{"compound": "6H-SiC", "space_group": "P63mc", "system": "started as P63mc (form 1)", "method": "PBE", "remark": "doubtful: it includes the strain energy of another functional's geometry", "energy relative to the P3m1 phase [meV/atom]": -0.39}